According to r²SCAN+rVV10, Ni on Pd's site in free-standing monolayer PdSe2 (pentagonal) has a lowest-energy charge state for a mid-gap Fermi level of 0.00 e.
According to rev-vdW-DF2, dissociation of adsorbed N2H4 into 2 adsorbed NH2 on Ir(111) has a TS bond distance of the cleaving N–N bond of 1.89 Å, a transition-state imaginary-mode wavenumber with immobile slab atoms, sign dropped of 306 1/cm, a Bader charge on the adsorbate in the transition state (net) of 0.04 e and a ΔZPE‡ (forward) of -0.09 eV.
According to HSE06 on r²SCAN geometries, a Zn atom (bonded to 4 O; 3.74 Å from the defect) at interstitial H (charge -1; as a hydroxyl; nearest metals Ga at 2.2 Å, Ga at 2.3 Å, Ga at 2.6 Å, Zn at 2.7 Å and Ga at 2.8 Å) in a-InGaZnO$_{4}$ cooled at a rate of 270 × 10¹² K/s (remark: such values missed their lab check; a learned potential made the glass; metals trap two of the electrons, and in HSE06 such forms are almost never as stable as charge +1; includes a lasting rearrangement of the glass) has a C_Q (e²qQ/h) of ⁶⁷Zn of 13.5 MHz.
According to r²SCAN ΔSCF, C on As's site in cubic BAs (space group F-43m) (charge -1, atom: B with 1 C at 1.73 Å and 3 As at 2.14 Å, 1.7 Å from the defect) (remark: such values missed their lab check, which had only other elements) has a B 1s core-level shift relative to the perfect crystal of -0.13 eV, an initial-state B 1s binding-energy shift with respect to the pristine crystal of -0.18 eV and a screening contribution to the B 1s binding-energy shift with respect to the pristine crystal of 0.05 eV.
According to r²SCAN+rVV10, AlMe3 adsorbed on α-cristobalite SiO2(101) with 4.9 Cl per nm² (coverage 0.61 per nm², intact) (remark: at best metastable, as a reacted form is lower in r2SCAN+rVV10) has a distortion energy of the surface on adsorption of 0.05 eV, an energy cost of distorting the adsorbate from its free geometry to its adsorbed geometry of 0.02 eV, an interaction energy (E$_{int}$) of the distorted fragments, adsorbate and surface of -0.48 eV and a nonlocal dispersion contribution to the adsorption energy of -0.29 eV.
At the HSE06 on r²SCAN geometries level, a Ga atom (bonded to 4 O; to 5 O without the defect; 3.71 Å from the defect) at an O vacancy (charge +2; the missing O was bonded to 1 Ga and 3 Zn; nearest metals Zn at 2.0 Å, Zn at 2.3 Å, Zn at 2.5 Å, Ga at 3.2 Å and Ga at 3.2 Å) in gallium zinc oxide (amorphous, 1 Ga per 1 Zn) (remark: such values missed their lab check; a learned potential made the glass; includes a lasting rearrangement of the glass) shows a C_Q (e²qQ/h) of ⁷¹Ga of -29.3 MHz.
According to LDA, wurtzite Al$_{0.83}$Sc$_{0.17}$N doped with 2.08% In on the cation sites (cell and ions relaxed to zero stress, single Al$_{39}$Sc$_{8}$InN$_{48}$ SQS cell) (remark: the same calculation in r2SCAN+rVV10 missed its lab check) has a basal-plane high-frequency permittivity ε$_{∞}$,11, 3 ∥ c of 4.97 and an electronic dielectric constant along [0001] of 5.22.
At the r²SCAN-D4//PBE0-D3(BJ) level, the gas-phase reaction ZrCl3 → ZrCl2 + Cl (remark: not checked against measurements; a ground state's spin is unsure) shows an enthalpy of bond dissociation at 298 K of 513.8 kJ/mol.
At the ωB97X-D3(BJ) level, the bimolecular gas-phase exchange MoO$_{2}$I$_{2}$ + Al(CH$_{3}$)$_{3}$ → MoO$_{2}$(CH$_{3}$)I + Al(CH$_{3}$)$_{2}$I shows a S(products) − S(reactants) at 298 K and 1 bar of 12.7 J/(mol K) and a zero-point vibrational energy contribution to the heat of reaction of 2.3 kJ/mol.
According to HSE06 on r²SCAN+rVV10 geometries, a MgO/BeO superlattice (rock salt, (110) orientation) (2:2 cation layers per repeat, no external stress) (remark: not checked against measurements; the rock-salt cell is probably only metastable) has a ΔE vs. 0.5 rocksalt MgO + 0.5 wurtzite BeO of 421.7 meV per formula unit.
According to optB88-vdW//rev-vdW-DF2, *CHNH → *CNH + *H over W(110) (remark: the same calculation in rev-vdW-DF2 missed its lab check) has a reaction barrier measured from the adsorbed reactant of 1.18 eV.
At the optB88-vdW//rev-vdW-DF2 level, I2 adsorbed on the Al-terminated Al$_{3}$Ta(110) surface (remark: the same calculation in rev-vdW-DF2 missed its lab check on binding energies; some starts fell apart, so it may be short-lived) shows a G$_{ads}$ (harmonic), 10 Pa, 200 °C of -0.35 eV, a G$_{ads}$ (harmonic), 10 Pa, 300 °C of -0.12 eV and a G$_{ads}$ (harmonic), 10 Pa, 400 °C of 0.11 eV.
According to transition-state theory on r²SCAN+rVV10, H2 adsorbed on pristine Si–Co–Si trilayer-terminated CoSi$_{2}$(111) (1.10 nm² periodic slab model) (remark: not checked against measurements) has a log10 of the attempt frequency for molecular desorption in s⁻¹ at 250 °C of 11.0, a log10 of the molecular desorption rate constant in s⁻¹ at 150 °C of 11.5, a log10 of the molecular desorption rate constant in s⁻¹ at 250 °C of 11.4, a log10 of the molecular desorption rate constant in s⁻¹ at 350 °C of 11.3 and a log10 of the molecular desorption rate constant in s⁻¹ at 450 °C of 11.2.
According to r²SCAN+rVV10, O2 adsorbed on bare In0.5Ga0.5As(110) (coverage 0.69 per nm², intact) (remark: this method missed its lab check; the alloy is an ordered stand-in; a bond of the surface opens) has a ΔE$_{ads}$ (negative means binding) of -1.07 eV.
According to scalar-relativistic PBE0, the oxygen–zirconium neutral-atom pair in isolation (lowest-energy electronic solution found, vs. two non-interacting atoms) (remark: not checked against measurements) has a pair potential V(r) at r = 1 Å of 35.68 eV, a pair potential V(r) at r = 1.1 Å of 17.53 eV, a pair potential V(r) at r = 1.2 Å of 6.657 eV, a pair potential V(r) at r = 1.3 Å of -0.006 eV, a pair potential V(r) at r = 1.4 Å of -4.051 eV and a pair potential V(r) at r = 1.5 Å of -6.398 eV.
According to GGA-PBEsol, interstitial oxygen at an asymmetric 70° grain boundary in hexagonal close-packed ruthenium, boundary planes (10 -6 -4 1)/(8 -6 -2 -9) (137 sites prescreened with a machine-learned potential, this one at rank 100 from the most stable, 0.99 solute atoms per square nanometre) (remark: not checked against measurements) has an energy change on moving the solute from its most stable site in bulk Ru to this site (negative if bound) of -0.82 eV.
According to optB88-vdW//rev-vdW-DF2, the BCl/Cu(111) adsorption system (remark: the same calculation in rev-vdW-DF2 missed its lab check) has a formation energy relative to BH$_{3}$(g), HCl(g) and H$_{2}$(g) of -1.21 eV.
According to r²SCAN+rVV10//rev-vdW-DF2, O adlayer on the Al-terminated Al$_{3}$Ti(110) surface (periodic surface cell of 1.4 square nanometres) (remark: not checked against measurements; the surface itself rearranges; lies above a mixture of thinner and denser layers in rev-vdW-DF2; may be too high, as it was run without spin) has a mean reaction energy per adsorbate for forming the adlayer from O$_{2}$(g), at 8.6 nm⁻² of -4.41 eV and a mean reaction energy per adsorbate for forming the adlayer from O$_{2}$(g), at 10.7 nm⁻² of -4.48 eV.
According to BEEF-vdW on rescaled rev-vdW-DF2 geometries, Cl_Co in CoSi(100) (Co/Si-terminated, site depth 3.0 Å) (Cl shifts off the site during geometry optimization) (remark: the same calculation in rev-vdW-DF2 missed its lab check on pure metals; the clean slab may be magnetic) has an E$_{sub}$ (Cl from HCl(g) − ½ H$_{2}$(g), Co to FM bulk Co) of 5.60 eV.
At the r²SCAN level, an O vacancy holding one H in amorphous In-Ga oxide (In:Ga = 1:5) (charge -1, with H bonded to Ga at 1.69 Å, In at 1.92 Å, and 2.55 Å from the nearest O) (remark: a learned potential made the glass; this method's wavenumbers just missed their lab check) shows a harmonic ν$_{max}$ of H of 1538 1/cm and a Bader charge on H of -0.45 e.
According to ωB97M-V//ωB97X-D3(BJ), the gas-phase ligand exchange IrF6 + SiCl4 → IrClF5 + SiCl3F (remark: not checked against measurements; strong spin-orbit coupling is left out) has a transition-state enthalpy at 298 K (relative to the separated reactants, quartet path, step 2 of 2) of 66.6 kJ/mol.
According to ωB97M-V//ωB97X-D3(BJ), SrCl$_{2}$ → SrCl + Cl (gas phase) (remark: not checked against measurements) has a ΔE$_{diss}$(0 K) of 4.96 eV.
According to rev-vdW-DF2, the band of the symmetric N-H stretch of weakly hydrogen-bonded NH2 bonded to Si (one mode per cell) at the reacting site after the step N-H* + SiMe3Cl → N-SiMe2Cl* + CH4 on β-Si$_{3}$N$_{4}$(0001) with 6.0 NH$_{2}$/nm² and 6.0 NH/nm² (slab model with a cell area of 1.5 nm²) (remark: such values missed their lab check in r2SCAN+rVV10; the product may have lower forms) has a harmonic frequency of 3380 1/cm.
At the GGA-PBEsol level, Lu$_{5}$Ge$_{3}$ (space group P6$_{3}$/mcm) (r²SCAN geometry) shows a mean Fermi velocity v$_{F}$ of 3.15 ×10⁵ m/s.
According to PBE0-D3(BJ)/SMD//B3LYP-D4, the reaction of HF with SiHF$_{2}$(SiH$_{3}$) in water to give SiF$_{3}$(SiH$_{3}$) and H$_{2}$ (in pure water, 1 M undissociated molecules, continuum solvation only) (remark: checked against only a few measurements; the continuum hydrates HF too weakly) has a ΔG$_{rxn}$ at 25 °C of -112.6 kJ/mol.
At the ωB97M-V/SMD//B3LYP-D4 with no outer waters level, aqueous F⁻ (singlet) shows a highest occupied MO energy of -10.196 eV, a LUMO energy level (E$_{LUMO}$, potentially a diffuse state) of 3.901 eV and a continuum-model energy of solvation of -358.7 kJ/mol.
According to r²SCAN-D4//PBE0-D3(BJ), the gas-phase reaction Sr(OiPr)2 → Sr(OH)(OiPr) + propene (remark: not checked against measurements) has a ΔH‡ (298 K), one step of 248.8 kJ/mol.
At the r²SCAN level, PdTeI (space group P4$_{2}$/mmc) (r²SCAN geometry) (remark: without dispersion, so weakly bound layers or chains may lie too far apart) shows a ballistic conductance per unit area across the (001) plane of 0.505 ×10¹⁵ S/m², a ballistic conductance per unit area across the (100) plane of 0.0633 ×10¹⁵ S/m², a ballistic conductance per unit area across the (110) plane of 0.0642 ×10¹⁵ S/m², a ballistic conductance per unit area across the (101) plane of 0.419 ×10¹⁵ S/m² and a ballistic conductance per unit area across the (111) plane of 0.366 ×10¹⁵ S/m².
At the PBE0-D3(BJ)//ωB97X-D3(BJ) level, the gas-phase dissociative ionization e⁻ + SiH2(OSiMe3) → SiH(OSiMe3)⁺ + H + 2 e⁻ (remark: not checked against measurements) shows a thermodynamic threshold energy at 0 K of 10.30 eV.
According to transition-state theory on ωB97M-V//r²SCAN+rVV10, the reaction O-H* + HfCl4 → O-HfCl3* + HCl on Mo native oxide, modeled as a-MoO$_{3}$ with 4.1 OH/nm² (at a gas pressure of 10 Pa, in a 1.46 nm² simulation cell) (remark: not checked against measurements; one patch of a glass that a learned potential made) has an Arrhenius-form activation energy for release of the gaseous product from the surface at 250 °C of 0.46 eV and a log10 k$_{des}$ (k$_{des}$ in s⁻¹) for the gaseous product at 250 °C of 11.1.
According to r²SCAN-D4//PBE0-D3(BJ), the gas-phase reaction Rh(MeCp)(chd) + H2 → RhH(chd) + MeCpH (chd: 1,3-cyclohexadiene) (remark: not checked against measurements; the saddle lies below the separated products; oxidative addition wasn't searched) has a one-step barrier height in enthalpy at 298 K with respect to the free reactants of 150.6 kJ/mol.
According to LAK on r²SCAN geometries, an O atom (bonded to 2 In and 2 Zn; 2.75 Å from the defect) at an O vacancy holding one H (charge -1; as H on metal; the missing O was bonded to 2 In and 2 Zn; nearest metals Zn at 1.8 Å, In at 2.0 Å, In at 2.3 Å, Zn at 2.4 Å and Zn at 3.3 Å) in indium zinc oxide (amorphous, 1 In per 3 Zn) (remark: such values missed their lab check; a learned potential made the glass; it may ionize in a larger cell; metals trap two of the electrons, and in HSE06 such forms are almost never as stable as charge +1) has a nuclear quadrupole coupling constant C_Q of ¹⁷O of 1.13 MHz.